At the AM05 level, a two-dimensional structure of ScSbS<sub>3</sub> shows an electron affinity of 4.24 eV.